Calculated properties

According to rev-vdW-DF2, the reaction CoCp2(g) + 2 SiHCl3(g) + H2(g) → CoSi(s) + SiCl4(g) + 2 CpH(g) + 2 HCl(g) (remark: this method missed its lab check, putting depositions too far uphill) has an electronic energy change of the reaction, ΔE of -0.09 eV, a Gibbs reaction energy at 200 °C, all gases at 1 bar each of -0.58 eV, a Gibbs reaction energy at 300 °C, all gases at 1 bar each of -0.71 eV and a Gibbs reaction energy at 400 °C, all gases at 1 bar each of -0.83 eV.

At the HSE06 level, a lithium–zinc defect pair (Li<sub>i</sub>–Zn<sub>Ga</sub>) in beta-gallium sesquioxide [C2/m] (charge +1, spin 1/2, on the Ga site with 4 O at a mean 1.84 Å, about C1 symmetry, nucleus: O with 2 Ga at 1.90 to 2.01 Å and 1 Zn at 1.92 Å, with the most spin) shows an oxygen-17 hyperfine interaction tensor eigenvalue closest to zero of 18.9 MHz, a ¹⁷O A-tensor eigenvalue of intermediate magnitude of 19.4 MHz, a principal component of A(¹⁷O) with the largest absolute value of -279 MHz and a core correction A<sub>1c</sub> to the ¹⁷O Fermi-contact hyperfine coupling of 85.5 MHz.

At the r2SCAN level, Ru at the Σ7 (111) twist grain boundary in fcc Cu (one solute atom per 1.16 nm²) (remark: only its sign was checked against measurements) shows a change in ideal work of separation per segregant atom, Rice-Wang thermodynamic model, segregant at its most favourable site on either fracture surface (negative if embrittling) of 0.09 eV and a solute-induced change in work of separation, with the solute at its most stable site on either fracture surface of 0.01 J m-2.

According to HISS, O_i near the a-HfO<sub>2</sub>/a-InGaZnO<sub>4</sub> interface (6.1 Å into the amorphous InGaZnO4 from interface 1, bonded to 1 In + 1 O + 1 Zn at charge 0, bonded to 3 Ga + 1 In at charge -2) (remark: one site in one model; shallow levels aren't counted) has a stable defect charge at E<sub>F</sub> − E<sub>V</sub> = 0, with E<sub>V</sub> that of a-InGaZnO<sub>4</sub> of 0.00 e and a thermodynamically stable charge state for E<sub>F</sub> at the a-InGaZnO<sub>4</sub> CBM of -2 e.

According to r2SCAN ΔSCF, a Zn atom (neighbours O at 1.96, 1.98 and 1.99 Å; H at 1.67 Å; nearest metal Zn at 2.96 Å; 1.67 Å from the defect) at interstitial H (charge -1; as H on metal; nearest metals Zn at 1.7 Å, Zn at 1.8 Å, Zn at 2.9 Å, Zn at 3.0 Å and Ga at 3.1 Å) in amorphous ternary oxide containing gallium and zinc in a mole ratio of 1 to 5 (remark: not checked against measurements; a learned potential made the glass; usually not the lowest form at this charge; without the cell's charged background, about 0.2 eV higher per unit of positive charge) has a Zn 2p core-level shift (CLS) from the mean Zn binding energy in the pristine film of 0.35 eV.

At the PBEsol level, the band of the antisymmetric Sn-H stretch of SnH3 bonded to Si (one mode per cell) at the reacting site after the step SnH4(g) → SnH3* + H* (at two bonded surface atoms (bare Si and bare Si)) on Si(110) covered with hydrogen except at the reacting site (cell covering 1.3 square nanometres) (remark: the product may have lower forms) shows a harmonic frequency ω of 1855 cm-1.

According to r2SCAN+rVV10, a single Ni adatom on Zn(0001) (remark: this method missed its lab check on barriers; the adatom is partly embedded, or the surface buckles under it) has a hopping diffusion barrier E<sub>hop</sub> along the lowest-barrier direction of 0.028 eV and an activation barrier for atomic exchange between the adatom and the surface layer of 0.576 eV.

At the PBEsol ΔSCF on r2SCAN+rVV10 geometries level, an F atom (bonded to Ti, and to Ti of the surface; one of 2 alike) of intact adsorbed TiF4 on bare C54-TiSi2(001) (coverage 0.64 per nm²) (remark: its lab check passed, but had no case like this; the thin slab distorts; the surface is metastable, as it has a lower form) shows an E<sub>B</sub>(F 1s) (E<sub>F</sub> = 0, calibrated to one experimental line) of 684.81 eV.

At the HSE06 on r2SCAN+rVV10 geometries level, tetragonal ZrO<sub>2</sub> (P42/nmc) whose O sites are 1.56% vacant, uncompensated (epitaxially constrained to the polar phase's +2% biaxially strained (001) plane, in its own most stable orientation, Zr<sub>32</sub>O<sub>63</sub> cell) (remark: the same calculation in r2SCAN+rVV10 missed its lab check; the tetragonal cell is distorted, and is tetragonal only on average) shows an energy relative to the polar orthorhombic Pca2_1 film of -47.5 meV per formula unit.

At the r2SCAN+rVV10 level, the band of the Si-O stretch of OH bonded to Si (mixed with the motion of the slab's own bonds; one mode per cell) at the reacting site before the step O-HfCl3* + H2S → O-HfCl2(SH)* + HCl (earlier: HfCl4 binds at O-H and loses Cl as HCl) on OH-terminated α-cristobalite SiO<sub>2</sub>(101) with 4.9 single Si-OH groups per nm² (cell covering 1.6 square nanometres) (remark: not checked against measurements) shows an I<sub>IR</sub> per cell (E ⊥ surface) of 10 km/mol.

At the DD-PBE0 on HSE06 geometries level, manganese at an interstitial site in zinc-blende Si<sub>0.5</sub>Ge<sub>0.5</sub> (an ordered alloy, charge +1, spin 2, about C3v symmetry, nucleus: Si with 4 Ge at 2.39 to 2.40 Å, 4.61 Å from the atom with the most spin, mean of 6 alike) (remark: the isotropic part lacks core polarization) shows a ²⁹Si a<sub>iso</sub> of -2.72 MHz and a ²⁹Si anisotropic hyperfine parameter b (with A∥ = a + 2b) of -0.30 MHz.

According to LAK on r2SCAN geometries, an In atom (bonded to 6 O; 3.85 Å from the defect) at an O vacancy holding one H (charge -1; as H on metal; the missing O was bonded to 4 In; nearest metals In at 2.2 Å, In at 2.3 Å, In at 2.5 Å, In at 2.6 Å and Ga at 3.5 Å) in a-In–Ga–Zn–O with cation ratio In:Ga:Zn = 3:1:1 (remark: such values missed their lab check, which had only other elements; a learned potential made the glass; it may ionize in a larger cell; metals trap two of the electrons, and in HSE06 such forms are almost never as stable as charge +1; the sign means little, as η is near 1) has a QCC C_Q for In-115 of 195 MHz.

At the RPBE at r2SCAN's lattice level, W on Hf's site next to interstitial H in monoclinic HfO2 [P21/c] (charge 0, C1 symmetry) shows a H-W bond distance at the defect site of 1.665 Å.

At the rev-vdW-DF2 level, the band of the O-H stretch of OH bonded to Ga (one mode per cell) at the reacting site before the step O-H* + Si(OEt)4 → O-Si(OEt)3* + EtOH on OH-terminated amorphous InGaZnO<sub>4</sub> (6.9 OH nm⁻²) (cell covering 1.2 square nanometres) (remark: not checked against measurements; one small patch, and a learned potential made the glass) shows an I<sub>IR</sub> per cell (E ⊥ surface) of 3.6 km/mol.

At the r2SCAN level, dissolved Y in RhSi [Pnma] (rich limits set by the pure elements or spontaneous vacancies, ignoring other compounds) (remark: this method missed its lab check; may not be converged with the cell's size; this route is in doubt) shows a Rh-rich equilibrium activation enthalpy of diffusion via V_Rh, with its most stable site as the zero of energy of 6.26 eV and an activation energy for Rh-vacancy-mediated diffusion at equilibrium under Si-rich conditions, referenced to the most stable site of 2.04 eV.

According to DD-PBE0 on HSE06 geometries, a magnesium–boron defect pair (Mg<sub>Si</sub>–B<sub>Si</sub>) in beta-trisilicon tetranitride [P6<sub>3</sub>/m] (charge -2, spin 1/2, about Cs symmetry, nucleus: Si with 4 N at 1.72 to 1.74 Å, 3.36 Å from the atom with the most spin, mean of 2 alike) (remark: the isotropic part lacks core polarization) has a ²⁹Si a<sub>iso</sub> of 1.81 MHz and a ²⁹Si anisotropic hyperfine parameter b (with A∥ = a + 2b) of -0.48 MHz.

According to PBEsol, the band of the Hf-Cl stretch of Cl bonded to Hf (one mode per cell) at the reacting site after the step O-H* + O-HfCl3* → (O)2HfCl2* + HCl (earlier: HfCl4 binds at O-H and loses Cl as HCl) on hydroxylated (0001) face of La<sub>2</sub>O<sub>3</sub> in the hexagonal phase with an areal density of 10.0 OH per nm² (cell covering 1.2 square nanometres) (remark: such values missed their lab check in r2SCAN+rVV10; one of several forms of this termination; the product may have lower forms; less sure, as it couples to atoms that were held) has a harmonic frequency ω of 318 cm-1.

According to LDA, wurtzite Al0.75Sc0.25N with Zr on 6.25% of the cation sites and compensating vacancies on 2.08% of the cation sites ((0001) film at +2% biaxial strain, one quasi-random Al32Sc12Zr3N48 cell, lowest unconstrained path found for polarization reversal in 48 formula units) (remark: not checked against measurements) has a polarization reversal barrier of 32.7 meV per formula unit.

At the r2SCAN+rVV10 level, a gain peak (mostly the C-H stretch of CH bonded to two C and Ru; the lower in wavenumber of 2 such) in the infrared difference spectrum (after less before, reacting groups only, field normal to the surface, 20 cm-1 line width) of the step RuCp2 → Ru(C5H5)* + C5H5* on Ru(0001), with a quarter layer of O in hcp hollows (2×2) (cell covering 1.0 square nanometres) (remark: not checked against measurements; the product may have lower forms) shows an increase in infrared intensity per cell (equivalent single line of the same height) of 1.0 km/mol.

According to detailed balance with unit sticking on rev-vdW-DF2, Al(CH3)ClF adsorbed on Al-terminated D023-ZrAl3(110) (remark: this method missed its lab check on binding energies) has a log10 of the rate constant for desorption in s⁻¹ at 200 °C of -3.1, a log10 of the rate constant for desorption in s⁻¹ at 300 °C of 0.4 and a log10 of the rate constant for desorption in s⁻¹ at 400 °C of 2.9.

At the r2SCAN level, interstitial C at the metastable form of the coincidence interface of C54 TiSi2(001) with N-terminated TiN(111) (one solute atom per 1.38 nm², matched at 7:19 surface cells, rotated by 4.2°, TiN strained by -3.1% and -3.6%, with a the shortest axis and c the longest) (remark: not checked against measurements; an idealized interface, with no sites tried inside the TiN; the clean interface may be only metastable; on the faces it's nearly two separate defects; the fracture surfaces are metastable; the host has moments that may be an artifact; the conductor would break within itself first) shows a surface segregation energy of an interstitial solute from bulk TiSi<sub>2</sub> onto the TiSi<sub>2</sub> fracture surface (< 0 when bound) of -3.46 eV.

At the r2SCAN+rVV10 level, zinc blende Al0.75Sc0.25N with Ca on 4.17% of the cation sites and O on 4.17% of the anion sites (stress-free, one quasi-random Al34Sc12Ca2N46O2 cell) shows an ECN of N of 3.8, an average bond length of N of 1.939 Å, an ECN of O of 3.3 and an average bond length of O of 1.916 Å.

According to BEEF-vdW on rev-vdW-DF2 geometries, an ordered monolayer of the phosphonic acid C6H7O3P (R-PO(OH)2 → RPO3H* + ½ H2, R = phenyl) on (111) face of bare palladium (5.09 × 10¹⁴ molecules/cm², 2 per cell) (remark: not checked against measurements; r2SCAN+rVV10's magnetism here may be an artefact) has a substrate workfunction (WF) before SAM deposition of 5.48 eV.

At the rev-vdW-DF2 level, the elementary step Pt(CH<sub>3</sub>)<sub>2</sub>(CO)<sub>2</sub>* + * → Pt(CH<sub>3</sub>)<sub>2</sub>(CO)* + CO* on Pt(111) shows a transition-state Pt–C bond length for the bond being broken of 2.56 Å, a ν‡ (magnitude of the imaginary frequency, fixed slab) of 157 cm-1, a net charge on the adsorbate at the saddle point (Bader partitioning) of 0.08 e and a zero-point energy contribution to the forward activation barrier of -0.02 eV.